According to r2SCAN+rVV10 + SOC, Bi on B's site beside a vacancy of N in free-standing monolayer h-BN (remark: such values missed their lab check) has a transition level above valence band (+1/0) of 1.19 eV, a transition level relative to the vacuum level (+1/0) of -4.85 eV, a transition level above valence band (0/-1) of 3.29 eV and a transition level relative to the vacuum level (0/-1) of -2.75 eV.
At the G₀W₀@r2SCAN + r2SCAN relaxation energies level, a Pt(Zr) center in ordered Hf0.5Zr0.5O2 (P-1, no. 2) (alloy with ordered site occupancies) (remark: spin-orbit coupling matters here, and is left out; less sure for a partly filled d or f shell; the host's gap may be too narrow; not converged with the cell's size; not checked against measurements) shows a transition level above valence band (+1/0) of 0.70 eV and a transition level above valence band (0/-2) of 2.97 eV.
According to r²SCAN, the Sb(Si)-N(i) associate in diamond cubic Si (ground-state configuration in each charge state) has a transition level above valence band (+1/0) of 0.19 eV, a pressure coefficient of the transition level's height above the valence band (+1/0) of 9 meV/GPa and a pressure coefficient of the transition level's depth below the conduction band (+1/0) of -27 meV/GPa.
At the r²SCAN level, Au on Zn's site in wurtzite ZnO (P63mc) (in its lowest form at each charge) (remark: not checked against measurements) shows a transition level above valence band (+1/0) of 0.04 eV, a pressure coefficient of the transition level's height above the valence band (+1/0) of -33 meV/GPa and a pressure coefficient of the transition level's depth below the conduction band (+1/0) of 44 meV/GPa.
At the DD-r2SCAN level, the N(O)-N(O) associate in rutile GeO2 (P42/mnm, no. 136) (ground-state configuration in each charge state) (remark: its two charges lie on unlike sites or axes; not checked against measurements) shows a transition level above valence band (+2/0) of 1.72 eV, a pressure coefficient of the transition level's height above the valence band (+2/0) of -22 meV/GPa and a pressure coefficient of the transition level's depth below the conduction band (+2/0) of 74 meV/GPa.
According to DD-r2SCAN, Al on Y's site next to F on O's site in cubic Y2O3 (Ia-3) (in its lowest form at each charge) (remark: its two charges lie on unlike sites or axes; not checked against measurements) has a transition level above valence band (0/-1) of 6.07 eV, a pressure coefficient of the transition level's height above the valence band (0/-1) of 76 meV/GPa and a pressure coefficient of the transition level's depth below the conduction band (0/-1) of -47 meV/GPa.
According to DD-RSH-CAM + a hydrogenic model with r2SCAN's band mass, a Cd(Sb) center in rhombohedral Sb2Te3 (R-3m, no. 166) (remark: an unsure finite-size correction; spin-orbit coupling matters here, and is left out; this method missed its lab check) has a transition level above valence band (0/-1) of 0.00 eV and a transition level below conduction band (0/-1) of 0.28 eV.
According to r2SCAN+rVV10, vanadium on Sn's site in free-standing monolayer 1T-SnS2 (remark: such values missed their lab check) has a transition level above valence band (0/-1) of 1.10 eV, a transition level below conduction band (0/-1) of 0.86 eV, a transition level relative to the vacuum level (0/-1) of -6.02 eV, a transition level above valence band (-1/-2) of 2.61 eV, a transition level below conduction band (-1/-2) of -0.66 eV and a transition level relative to the vacuum level (-1/-2) of -4.50 eV.
At the DD-PBE0 on r2SCAN geometries level, an added Pt atom in a-Si3N4 (averaged over the lowest-energy site in each cell) (remark: not checked against measurements; a learned potential made the glass; the guest binds to a flaw of the glass in some cells) shows a transition level above valence band (+2/0) of 1.63 eV.
According to DD-RSH-CAM, a Nb(As) center in monoclinic As2Se3 (P21/c, no. 14) (Wyckoff position 4e, coordinated by 3 Se at 2.43 Å on average) (remark: less sure for a partly filled d or f shell) has a transition level above valence band (+2/+1) of 0.44 eV, a transition level below conduction band (+2/+1) of 1.72 eV, a transition level above valence band (+1/0) of 0.88 eV, a transition level below conduction band (+1/0) of 1.28 eV, a transition level above valence band (0/-2) of 1.59 eV and a transition level below conduction band (0/-2) of 0.56 eV.
According to HISS, Ti on Hf's site next to interstitial H in monoclinic HfO2 (P21/c) (net spin 1 μB at charge -2 and 2 μB at charge -3) (remark: the pair isn't bound at some charges; this method missed its lab check) has a transition level above valence band (-2/-3) of 6.06 eV and a transition level below conduction band (-2/-3) of 0.52 eV.
According to HSE06, a C(F) center in calcium fluoride CaF2 (Fm-3m, no. 225) (remark: an unsure finite-size correction; the host's gap may be too narrow) has a transition level above valence band (+5/+3) of 2.74 eV and a transition level below conduction band (+5/+3) of 6.70 eV.
According to HSE06, an Au(i) center in ordered Mg0.25Zn0.75Se (P-43m, no. 215) (alloy with ordered site occupancies) (remark: a lower state may be missing; spin-orbit coupling matters here, and is left out; less sure for a partly filled d or f shell; the host's gap may be too narrow; this method missed its lab check) has a transition level above valence band (+1/-1) of 2.52 eV and a transition level below conduction band (+1/-1) of 0.12 eV.
At the r2SCAN+rVV10 level, vanadium on Zr's site in free-standing monolayer ZrNCl (β) (remark: such values missed their lab check) shows a transition level above valence band (+1/0) of 1.35 eV, a transition level below conduction band (+1/0) of 0.84 eV, a transition level relative to the vacuum level (+1/0) of -5.60 eV, a transition level above valence band (0/-1) of 1.90 eV, a transition level below conduction band (0/-1) of 0.29 eV and a transition level relative to the vacuum level (0/-1) of -5.05 eV.
At the r2SCAN+rVV10 with HSE06 band edges level, a Ga(Mo) center in 2H-MoTe2 (P63/mmc, no. 194) (remark: a charge may not be stable; this method missed its lab check) shows a transition level above valence band (0/-1) of 0.64 eV, a transition level below conduction band (0/-1) of 0.55 eV, a transition level above valence band (-1/-2) of 0.97 eV and a transition level below conduction band (-1/-2) of 0.22 eV.
At the DD-r2SCAN level, the Mg(Si)-O(i) associate in 4H-SiC (ground-state configuration in each charge state) (remark: not checked against measurements) shows a transition level above valence band (0/-1) of 0.93 eV, a pressure coefficient of the transition level's height above the valence band (0/-1) of 6 meV/GPa and a pressure coefficient of the transition level's depth below the conduction band (0/-1) of -3 meV/GPa.
According to HSE06, a Re(Be) center in wurtzite BeO (P63mc, no. 186) (remark: spin-orbit coupling matters here, and is left out; less sure for a partly filled d or f shell; the host's gap may be too narrow) has a transition level above valence band (+3/+2) of 2.09 eV, a transition level below conduction band (+3/+2) of 7.48 eV, a transition level above valence band (+2/+1) of 3.32 eV, a transition level below conduction band (+2/+1) of 6.24 eV, a transition level above valence band (+1/0) of 5.33 eV and a transition level below conduction band (+1/0) of 4.24 eV.
At the HSE06 level, Be on Al's site next to Y on Al's site in wurtzite AlN (P63mc) (in its lowest form at each charge) (remark: its two charges lie on unlike sites or axes; not checked against measurements) shows a transition level above valence band (0/-1) of 1.13 eV, a pressure coefficient of the transition level's height above the valence band (0/-1) of 11 meV/GPa and a pressure coefficient of the transition level's depth below the conduction band (0/-1) of 33 meV/GPa.
At the HISS level, a Fe(Si) center in Si2N2O (Cmc21, no. 36) (total magnetic moment 5 μB for q = -1 and 4 μB for q = -2) (remark: this method missed its lab check) shows a transition level above valence band (-1/-2) of 4.93 eV and a transition level below conduction band (-1/-2) of 2.50 eV.
According to HSE06, a Cu(i) center in rhombohedral LaAlO3 (remark: a lower state may be missing; less sure for a partly filled d or f shell; r2SCAN misplaces the host's 4f levels; the host's gap may be too narrow; this method missed its lab check) has a transition level above valence band (+3/+2) of 0.59 eV, a transition level below conduction band (+3/+2) of 4.89 eV, a transition level above valence band (+2/+1) of 2.28 eV and a transition level below conduction band (+2/+1) of 3.20 eV.
According to G₀W₀@r2SCAN + r2SCAN+rVV10 relaxation energies, interstitial Ta in Bi3SbTe6 (R-3m) (an ordered alloy) (remark: a lower state may be missing; spin-orbit coupling matters here, and is left out; less sure for a partly filled d or f shell; a charge may not be stable; an unsure finite-size correction; not converged with the cell's size; not checked against measurements) has a transition level above valence band (+5/+3) of 0.18 eV.
At the r²SCAN level, the N(O)-Sn(In) associate in bixbyite In2O3 (Ia-3, no. 206) (ground-state configuration in each charge state) (remark: the pair may not be bound; its two charges lie on unlike sites or axes; not checked against measurements) shows a transition level above valence band (+2/+1) of 0.25 eV, a pressure coefficient of the transition level's height above the valence band (+2/+1) of -10 meV/GPa and a pressure coefficient of the transition level's depth below the conduction band (+2/+1) of 44 meV/GPa.
At the DD-r2SCAN level, the Ca(Ga)-Si(Ga) associate in wurtzite GaN (ground-state configuration in each charge state) (remark: not checked against measurements) shows a transition level above valence band (+1/0) of 0.50 eV, a pressure coefficient of the transition level's height above the valence band (+1/0) of -3 meV/GPa and a pressure coefficient of the transition level's depth below the conduction band (+1/0) of 41 meV/GPa.
According to DD-r2SCAN, Re on Ti's site in rutile TiO2 (P42/mnm) (net spin 3 μB at charge 0 and 4 μB at charge -1) (remark: the spin is unsure; depends on the cell's size) has a transition level above valence band (0/-1) of 3.15 eV and a transition level below conduction band (0/-1) of 0.33 eV.
At the HSE06 level, the Si(Al)-H(i) associate in alpha-Al2O3 (total magnetic moment 0 μB for q = 0 and 1 μB for q = -1) shows a transition level above valence band (0/-1) of 6.45 eV and a transition level below conduction band (0/-1) of 1.66 eV.
According to G₀W₀@r2SCAN + r2SCAN+rVV10 relaxation energies, Sr on Ga's site in zinc-blende GaSb (F-43m) (remark: an unsure finite-size correction; not converged with the cell's size; spin-orbit coupling matters here, and is left out; a charge may not be stable; not checked against measurements) has a transition level above valence band (+1/0) of 0.19 eV.
At the r2SCAN with HSE06 band edges level, a Ta(i) center in sphalerite (ZnS) (remark: a lower state may be missing; spin-orbit coupling matters here, and is left out; less sure for a partly filled d or f shell; an unsure finite-size correction; the host's gap may be too narrow) shows a transition level above valence band (+3/+2) of 0.72 eV and a transition level below conduction band (+3/+2) of 2.66 eV.
At the rev-vdW-DF2 level, an adatom of Ti on free-standing monolayer TiS3 (remark: depends on the cell's size; a carrier spreads over the cell; the same atoms are lower as another defect; such values missed their lab check) shows a transition level above valence band (+1/0) of -0.01 eV, a transition level below conduction band (+1/0) of 0.31 eV and a transition level relative to the vacuum level (+1/0) of -5.59 eV.
At the HSE06 level, an Ag(C) center in diamond (C) (total magnetic moment 3 μB for q = 0 and 2 μB for q = -1) (remark: the spin is unsure) shows a transition level above valence band (0/-1) of 3.34 eV and a transition level below conduction band (0/-1) of 1.96 eV.
At the DD-RSH-CAM level, an Ir(Al) center in ordered Ga0.75Al0.25P (P-43m, no. 215) (alloy with ordered site occupancies) (remark: spin-orbit coupling matters here, and is left out; less sure for a partly filled d or f shell; a charge may not be stable) shows a transition level above valence band (-1/-2) of 2.21 eV and a transition level below conduction band (-1/-2) of 0.16 eV.
According to HISS, the Zr(Ga)-V(Ga) associate in β-Ga2O3 (C2/m, no. 12) (4-fold O-coordinated Ga site (mean distance 1.84 Å) and 4-fold O-coordinated Ga site (mean distance 1.84 Å), total magnetic moment 1 μB for q = -1 and 0 μB for q = -2, metastable configuration for q = -1) (remark: it has rearranged away from the named sites; one charge is never the lowest (negative U); this method missed its lab check) has a transition level above valence band (-1/-2) of 2.13 eV and a transition level below conduction band (-1/-2) of 3.26 eV.
At the DD-RSH-CAM level, a Ba(Al) center in zinc-blende AlP (remark: not converged with the cell's size; a charge may not be stable; this method missed its lab check) shows a transition level above valence band (+3/+1) of 0.12 eV and a transition level below conduction band (+3/+1) of 2.37 eV.